Relaxed structures from a DFT study of As on In's site at the P core of the 30° Shockley partial in InP (F-43m)

They can include metastable forms and reference structures, such as a clean host or a free molecule. Learned potentials proposed many of the starting structures, and made any amorphous part.

The defect in the dipole's cell (AsIn287P288, charge -1, net moment 1 μB), relaxed in r2SCAN:
576
Lattice="22.3452 -20.4671 0.9988 21.172 20.4671 -0.9253 0 0 16.707" pbc="T T T"
P 13.008 9.788 -0.406
In 27.551 7.234 -0.255
P 27.521 9.791 -0.255
In 15.436 10.63 -0.275
In 29.914 10.678 -0.342
P 17.889 6.384 -0.231
P 25.145 6.379 -0.195
In 20.31 7.228 -0.192
P 20.29 9.784 -0.206
In 22.705 10.638 -0.2
P 15.47 13.192 -0.246
P 22.719 13.195 -0.159
In 17.895 14.042 -0.167
In 25.13 14.056 -0.197
In 25.216 3.823 -0.136
P 17.969 16.599 -0.07
P 25.179 16.611 -0.108
In 22.931 0.415 0.024
In 20.396 17.467 -0.045
In 15.684 0.448 0.052
In 27.995 -2.98 0.233
P 13.229 -0.369 0.154
In 13.435 -2.972 0.322
P 30.53 -7.232 0.391
In 11.137 -6.407 0.449
P 11.08 -3.866 0.416
P 32.976 -3.742 0.369
In 32.95 -6.323 0.483
P 8.736 -7.248 0.62
In 6.414 -2.983 0.742
In 35.417 -2.928 0.852
P 6.632 -0.431 0.934
In 4.239 0.432 0.991
P 42.952 -0.443 1.128
In 40.563 0.425 1.183
P 35.618 -0.396 1.286
P 4.433 2.99 1.252
In 6.879 3.816 1.316
P 6.929 6.381 1.427
In 35.925 3.886 1.521
P 35.97 6.437 1.559
In 9.363 7.197 1.611
P 11.834 2.848 1.655
P 33.519 3.128 1.689
In 31.145 7.301 1.701
P 31.127 9.848 1.729
In 11.796 10.67 1.663
P 9.985 -0.433 1.756
In 14.272 3.776 1.842
P 14.22 6.344 1.759
P 28.762 6.393 1.826
In 16.65 7.205 1.847
P 16.649 9.769 1.823
In 26.323 10.651 1.84
P 19.171 2.973 1.949
In 28.824 3.832 1.887
P 21.524 6.377 1.902
In 23.937 7.231 1.892
P 23.913 9.789 1.884
In 19.071 10.627 1.881
P 19.099 13.187 1.922
P 26.331 13.21 1.881
In 21.518 14.048 1.938
P 31.261 -0.455 1.975
P 26.425 2.971 1.955
In 21.587 3.82 1.966
P 21.588 16.607 2.034
In 24.008 17.478 2.002
P 24.17 -0.443 2.106
In 19.295 0.42 2.113
In 26.571 0.417 2.068
As 12.1 0.457 2.114
P 16.881 -0.428 2.153
P 19.53 -17.482 2.304
In 21.94 -16.621 2.261
P 22.007 -14.062 2.342
In 21.994 -6.394 2.34
P 21.927 -3.839 2.261
In 17.065 -2.982 2.285
In 24.339 -2.994 2.269
In 33.505 0.661 2.331
In 17.2 -13.191 2.399
In 24.424 -13.212 2.35
P 24.446 -10.652 2.376
P 17.202 -10.637 2.423
In 19.61 -9.794 2.377
In 26.869 -9.812 2.42
P 26.857 -7.251 2.385
P 19.583 -7.238 2.356
In 14.732 -6.388 2.433
P 14.666 -3.83 2.392
P 29.232 -3.841 2.355
In 31.651 -2.952 2.392
In 12.359 -9.77 2.544
In 29.279 -6.399 2.459
In 9.994 -2.894 2.532
P 31.73 -10.691 2.561
P 12.323 -7.211 2.558
P 34.165 -7.22 2.6
In 7.562 -6.38 2.726
In 36.6 -6.4 2.829
P 7.614 -3.827 2.804
P 36.661 -3.84 2.923
In 39.11 -3.01 3.024
In 7.947 0.455 3.035
P 3.039 -0.429 3.084
In 0.637 0.431 3.155
P 39.367 -0.461 3.25
In 36.977 0.371 3.358
P 8.109 2.983 3.439
P 37.099 2.956 3.572
In 10.577 3.684 3.747
P 10.596 6.279 3.711
In 34.768 7.285 3.654
In 32.378 3.991 3.804
P 32.341 6.52 3.793
In 12.999 7.205 3.832
P 13.008 9.78 3.769
In 29.922 10.667 3.833
P 17.88 6.366 3.948
In 27.554 7.242 3.916
P 27.522 9.797 3.92
In 15.433 10.633 3.9
P 15.46 13.197 3.929
P 15.508 2.947 3.966
P 30.033 2.969 3.961
In 17.934 3.807 4.021
In 25.212 3.823 4.034
P 25.149 6.38 3.977
In 20.301 7.219 3.984
P 20.287 9.777 3.969
In 22.702 10.636 3.975
P 22.721 13.195 4.018
In 17.888 14.042 4.011
In 25.134 14.059 3.983
In 30.12 0.389 4.102
P 22.809 2.969 4.059
P 17.956 16.6 4.116
P 25.197 16.618 4.074
In 20.381 17.468 4.129
P 27.73 -0.453 4.192
P 20.556 -0.438 4.184
In 15.628 0.397 4.235
In 22.955 0.416 4.177
P 23.144 -17.475 4.343
In 25.57 -16.623 4.345
In 20.705 -2.989 4.336
In 18.318 -16.63 4.401
P 25.634 -14.061 4.439
In 20.798 -13.212 4.435
P 23.209 -7.245 4.435
In 18.367 -6.393 4.441
P 18.302 -3.838 4.362
P 25.564 -3.849 4.375
In 27.983 -2.995 4.417
P 13.229 -0.509 4.393
P 18.39 -14.067 4.474
In 28.06 -13.217 4.507
P 20.814 -10.651 4.463
P 28.093 -10.651 4.521
In 15.994 -9.795 4.517
In 23.229 -9.803 4.461
P 15.964 -7.243 4.501
In 25.629 -6.406 4.463
P 32.988 -3.731 4.542
In 13.48 -3.041 4.518
P 13.589 -10.636 4.596
In 30.521 -9.803 4.629
P 30.533 -7.227 4.568
In 11.109 -6.354 4.66
In 32.952 -6.315 4.658
P 11.054 -3.778 4.694
P 8.73 -7.251 4.804
In 6.442 -2.988 4.926
In 35.455 -2.971 5.021
P 6.707 -0.43 5.109
In 33.586 0.654 5.131
In 4.281 0.431 5.172
P 42.912 -0.438 5.289
In 40.515 0.427 5.372
P 4.439 2.989 5.435
P 35.829 -0.472 5.487
In 6.872 3.836 5.522
P 6.93 6.394 5.606
In 35.949 3.895 5.672
P 35.975 6.443 5.725
In 9.373 7.185 5.776
In 11.795 10.669 5.837
P 11.836 2.858 5.917
P 33.561 3.105 5.861
P 14.227 6.35 5.942
In 31.137 7.3 5.901
P 31.125 9.841 5.912
In 14.261 3.782 6.03
In 28.812 3.832 6.028
P 28.754 6.391 5.998
In 16.653 7.211 6.025
P 16.649 9.773 5.996
In 26.311 10.627 6.019
P 19.184 2.972 6.119
P 26.415 2.969 6.126
In 21.596 3.82 6.139
P 21.524 6.375 6.076
In 23.936 7.223 6.065
P 23.903 9.778 6.061
In 19.072 10.625 6.056
P 19.098 13.184 6.094
P 26.301 13.179 6.066
In 21.515 14.047 6.111
P 31.462 -0.383 6.18
P 21.579 16.605 6.202
In 23.994 17.48 6.174
P 16.97 -0.445 6.27
P 24.144 -0.447 6.286
In 19.359 0.421 6.26
In 26.534 0.415 6.264
In 21.931 -16.62 6.436
P 21.921 -3.839 6.437
In 24.334 -2.997 6.446
P 19.517 -17.479 6.48
P 22.003 -14.059 6.518
In 24.42 -13.207 6.526
P 19.58 -7.237 6.532
In 21.99 -6.394 6.516
P 29.256 -3.817 6.529
In 17.107 -2.996 6.454
In 17.205 -13.19 6.571
P 17.201 -10.636 6.601
P 24.446 -10.646 6.553
In 19.609 -9.793 6.553
In 26.87 -9.804 6.602
P 26.865 -7.24 6.564
In 14.763 -6.441 6.61
In 29.289 -6.381 6.635
P 14.733 -3.894 6.559
In 31.679 -2.907 6.569
In 12.085 0.363 6.557
P 31.733 -10.7 6.73
In 12.374 -9.83 6.693
P 12.361 -7.287 6.68
P 34.161 -7.222 6.775
In 7.531 -6.441 6.918
In 9.929 -3.102 6.922
In 36.596 -6.404 7.016
P 7.527 -3.898 7.021
P 36.646 -3.847 7.127
In 39.086 -2.994 7.206
P 3.007 -0.426 7.227
In 0.614 0.434 7.298
In 7.667 0.433 7.337
P 39.305 -0.44 7.452
In 36.915 0.456 7.602
P 8.087 2.96 7.618
P 9.934 -0.639 7.78
P 37.094 3.012 7.76
In 34.763 7.261 7.832
In 10.562 3.724 7.942
P 10.578 6.31 7.902
P 13.005 9.786 7.945
In 32.36 3.899 7.953
P 32.349 6.452 7.96
In 12.994 7.211 8.008
In 29.91 10.647 8.016
P 15.555 2.969 8.135
P 29.993 2.998 8.128
P 17.895 6.386 8.123
In 27.55 7.221 8.097
P 20.286 9.783 8.148
P 27.515 9.775 8.098
In 15.433 10.628 8.077
P 15.465 13.19 8.105
In 30.169 0.45 8.21
P 22.812 2.968 8.238
In 17.966 3.833 8.193
In 25.218 3.82 8.214
P 25.143 6.374 8.156
In 20.313 7.228 8.16
In 22.7 10.632 8.153
P 22.703 13.187 8.197
In 17.89 14.041 8.183
In 25.112 14.043 8.166
P 27.773 -0.436 8.342
P 17.957 16.598 8.278
P 25.139 16.596 8.256
In 20.38 17.468 8.301
P 20.553 -0.435 8.375
In 15.857 0.433 8.374
In 22.951 0.415 8.367
P 23.135 -17.474 8.516
In 25.56 -16.617 8.523
In 20.711 -2.987 8.519
P 13.528 -0.497 8.478
In 18.326 -16.615 8.583
P 25.632 -14.057 8.612
In 20.797 -13.203 8.612
P 20.813 -10.643 8.642
In 23.228 -9.796 8.638
P 23.209 -7.238 8.613
In 18.369 -6.397 8.624
In 25.63 -6.397 8.639
P 18.312 -3.841 8.551
P 25.57 -3.839 8.551
In 13.548 -3.052 8.65
In 27.991 -2.981 8.586
P 18.388 -14.053 8.655
In 28.063 -13.224 8.695
P 28.092 -10.657 8.701
In 15.99 -9.812 8.704
P 15.971 -7.261 8.698
P 30.53 -7.232 8.742
P 32.976 -3.741 8.721
P 13.584 -10.656 8.778
In 30.52 -9.808 8.799
In 11.181 -6.575 8.821
In 32.95 -6.321 8.835
P 11.229 -4.065 8.84
P 8.739 -7.282 8.983
In 6.361 -2.991 9.128
In 35.418 -2.926 9.203
P 6.431 -0.442 9.358
In 4.09 0.454 9.387
P 42.927 -0.44 9.45
In 40.543 0.428 9.519
P 35.623 -0.394 9.636
P 4.408 2.998 9.62
In 6.87 3.798 9.714
P 6.925 6.368 9.794
In 35.924 3.887 9.875
P 35.966 6.438 9.916
P 9.995 -0.66 10.03
P 33.518 3.127 10.044
In 9.358 7.201 9.963
In 11.794 10.673 10.014
P 11.896 2.905 10.065
P 14.245 6.379 10.112
In 31.143 7.281 10.056
P 31.131 9.824 10.084
In 14.299 3.818 10.192
In 28.822 3.823 10.241
P 28.758 6.382 10.181
In 16.668 7.228 10.201
In 23.94 7.228 10.245
P 16.654 9.786 10.176
P 23.908 9.782 10.238
In 19.074 10.633 10.235
In 26.317 10.633 10.194
P 26.315 13.186 10.235
P 31.261 -0.453 10.331
P 19.192 2.979 10.299
P 26.422 2.967 10.309
In 21.601 3.827 10.316
P 21.529 6.381 10.254
P 19.089 13.19 10.275
In 21.505 14.044 10.293
In 26.566 0.413 10.426
P 21.552 16.6 10.387
In 23.961 17.471 10.361
P 16.998 -0.433 10.498
P 24.163 -0.441 10.468
In 12.266 0.386 10.5
In 19.38 0.43 10.468
In 21.927 -16.615 10.611
P 21.924 -3.834 10.623
In 17.117 -2.986 10.64
In 24.337 -2.992 10.625
P 19.519 -17.48 10.655
P 22.001 -14.056 10.693
In 24.418 -13.206 10.702
P 24.442 -10.646 10.729
In 19.606 -9.791 10.735
P 19.579 -7.234 10.719
P 26.855 -7.248 10.741
In 21.991 -6.391 10.697
P 14.738 -3.867 10.747
P 29.23 -3.84 10.707
In 31.651 -2.951 10.746
In 33.508 0.66 10.685
In 17.197 -13.191 10.759
P 17.197 -10.635 10.793
In 26.866 -9.809 10.78
In 14.764 -6.419 10.791
In 29.278 -6.398 10.811
P 31.727 -10.687 10.91
In 12.387 -9.862 10.898
P 12.387 -7.328 10.912
In 9.993 -3.123 10.854
P 34.164 -7.218 10.951
In 7.544 -6.417 11.086
In 36.599 -6.398 11.182
P 7.57 -3.873 11.165
P 36.658 -3.839 11.275
In 39.107 -3.007 11.377
P 2.902 -0.438 11.444
In 7.884 0.337 11.383
In 0.537 0.441 11.509
P 39.37 -0.458 11.603
In 36.979 0.373 11.712
P 8.149 2.894 11.776
P 37.094 2.958 11.929
In 34.773 7.275 12.025
In 10.595 3.726 12.092
P 10.585 6.314 12.068
P 13.008 9.792 12.121
In 32.377 3.989 12.161
P 32.343 6.517 12.151
In 12.998 7.218 12.178
In 29.923 10.656 12.185
P 15.549 2.98 12.31
P 30.033 2.968 12.318
P 17.897 6.386 12.3
P 25.149 6.378 12.333
In 20.314 7.228 12.338
In 27.554 7.236 12.272
P 20.29 9.784 12.323
P 27.522 9.789 12.274
In 15.433 10.641 12.254
In 22.704 10.635 12.33
P 15.458 13.203 12.283
In 25.122 14.05 12.334
P 22.809 2.97 12.416
In 17.963 3.831 12.37
In 25.213 3.822 12.391
P 22.713 13.191 12.37
In 17.885 14.045 12.368
P 25.166 16.603 12.415
In 15.753 0.434 12.547
In 22.956 0.418 12.55
In 30.119 0.389 12.459
P 17.947 16.602 12.473
In 20.371 17.469 12.492
P 27.728 -0.452 12.55
P 13.382 -0.442 12.648
P 20.556 -0.43 12.58
P 23.117 -17.47 12.696
In 25.542 -16.608 12.705
P 18.306 -3.829 12.746
P 25.562 -3.846 12.733
In 20.709 -2.983 12.705
In 18.314 -16.629 12.757
P 18.387 -14.065 12.833
P 25.625 -14.05 12.792
In 20.796 -13.209 12.791
P 20.811 -10.648 12.82
In 23.226 -9.801 12.816
P 23.207 -7.242 12.792
In 18.368 -6.385 12.809
In 25.627 -6.402 12.818
In 13.496 -2.998 12.802
In 27.982 -2.995 12.772
In 28.059 -13.226 12.872
P 28.092 -10.658 12.877
In 15.991 -9.782 12.891
P 15.962 -7.225 12.893
P 30.533 -7.225 12.919
P 32.989 -3.73 12.896
P 13.596 -10.648 12.985
In 30.518 -9.799 12.979
In 11.159 -6.452 12.976
In 32.953 -6.315 13.012
P 11.142 -3.918 12.964
P 8.747 -7.268 13.15
In 6.393 -2.965 13.277
In 35.457 -2.971 13.377
P 6.521 -0.42 13.433
In 4.16 0.436 13.499
In 33.591 0.653 13.487
P 42.89 -0.439 13.673
In 40.498 0.425 13.741
P 35.836 -0.472 13.843
P 4.418 2.988 13.775
In 6.884 3.764 13.849
In 35.95 3.896 14.035
P 6.931 6.345 13.953
P 35.976 6.444 14.098
In 9.356 7.199 14.126
P 9.778 -0.59 14.155
P 11.879 2.934 14.237
P 33.562 3.105 14.218
In 11.794 10.67 14.191
P 14.244 6.383 14.286
In 31.139 7.308 14.258
P 16.657 9.789 14.35
P 31.128 9.85 14.27
In 14.284 3.822 14.363
In 28.812 3.836 14.384
P 21.526 6.377 14.433
P 28.757 6.395 14.356
In 16.667 7.23 14.374
In 23.939 7.226 14.421
P 23.908 9.781 14.415
In 19.079 10.634 14.41
In 26.317 10.635 14.37
P 19.102 13.191 14.449
P 26.314 13.187 14.409
P 31.466 -0.383 14.534
P 19.183 2.978 14.478
P 26.415 2.971 14.484
In 21.596 3.821 14.497
In 21.519 14.05 14.466
In 24 17.478 14.525
In 19.321 0.427 14.65
In 26.533 0.417 14.624
P 21.583 16.606 14.558
P 16.911 -0.419 14.684
P 24.142 -0.445 14.656
In 11.999 0.393 14.656
P 19.51 -17.481 14.835
In 21.921 -16.618 14.794
P 21.921 -3.837 14.804
In 17.08 -2.972 14.821
In 24.334 -2.995 14.807
P 22 -14.058 14.873
In 17.205 -13.186 14.932
In 24.418 -13.205 14.883
P 24.447 -10.644 14.906
In 19.609 -9.79 14.914
P 19.579 -7.234 14.898
P 26.867 -7.24 14.916
In 21.991 -6.393 14.876
P 14.675 -3.792 14.934
P 29.258 -3.817 14.883
In 31.681 -2.907 14.923
P 17.201 -10.631 14.967
In 26.871 -9.802 14.954
In 14.737 -6.36 14.977
In 29.291 -6.381 14.989
In 9.925 -2.951 15.025
P 31.727 -10.689 15.085
In 12.374 -9.804 15.073
P 12.355 -7.257 15.073
P 34.161 -7.221 15.13
In 7.542 -6.411 15.249
P 7.557 -3.875 15.33
In 36.596 -6.404 15.373
P 36.647 -3.846 15.484
In 39.088 -2.995 15.568
P 3.004 -0.43 15.608
In 7.915 0.348 15.562
In 0.616 0.433 15.678
P 39.309 -0.443 15.827
In 36.918 0.452 15.964
P 8.101 2.914 15.959
P 37.098 3.008 16.118
In 10.524 3.75 16.216
P 10.579 6.33 16.248
In 34.76 7.285 16.198
In 32.363 3.907 16.308
P 32.351 6.461 16.317
In 12.998 7.213 16.354
P 15.534 2.985 16.484
P 29.996 3.002 16.482
In 17.955 3.829 16.549
In 30.173 0.454 16.563
P 22.808 2.969 16.597
P 27.78 -0.435 16.695
P 20.527 -0.434 16.75
P 23.138 -17.474 16.867
In 18.329 -16.619 16.941
In 25.565 -16.62 16.87
P 18.287 -3.83 16.913
P 25.576 -3.84 16.905
In 20.694 -2.986 16.879
P 18.393 -14.058 17.009
P 25.634 -14.059 16.966
In 20.801 -13.206 16.97
In 28.066 -13.232 17.029
P 28.094 -10.663 17.048
P 20.819 -10.647 16.996
In 23.233 -9.799 16.993
P 23.215 -7.241 16.966
In 18.358 -6.387 16.982
In 25.634 -6.397 16.992
In 15.982 -9.784 17.057
P 15.95 -7.227 17.051
P 13.576 -10.626 17.158
In 30.519 -9.808 17.157
